DFT-r2SCAN predicts that a neutral N vacancy (site 5 of 5) in Hf3Zr3CN5 (Pmm2) (24-atom cell) has an avg. 1NN radial relaxation around the defect (+ outward, − inward) of 0.046 Å and a largest atomic shift in the host crystal of 0.095 Å.
PET-MAD-S 1.6 (machine-learned potential) predicts that a neutral N interstitial (N$_{i}$) in W$_2$MoN$_3$ (P$\bar{6}$m2) (24-atom cell, chemical potentials of the pure elements) has a ΔE$_f$ of 2.40 eV.
DFT-HSE06 gives the neutral Ba vacancy (VBa) (next to 6 Au and 6 P) in Ba$_3$Au$_2$Zn$_2$P$_4$ (P$\bar{3}$m1) (33 atoms per supercell) an electronic DOS in a window of about ±0.4 eV centered on the Fermi energy of 0.092 states/eV per atom.
PET-OMAD-S (machine-learned potential) gives Ba$_2$Pt$_3$ (Cmce) a cell volume per atom of 24.5 Å3/atom.